Simulation summary

The point defect As_{Ga} in gallium(III) nitride (charge +1, spin 1/2, about C3v symmetry, nucleus: Ga with 4 N at 1.95 Å, 3.03 Å from the atom with the most spin) was studied in r2SCAN on HSE06 geometries (remark: this charge is never the stable one), where its quadrupole coupling eQVzz/h of ⁶⁹Ga equals 2.38 MHz and its net spin on the atom (in its Voronoi cell) equals 0.002 electrons.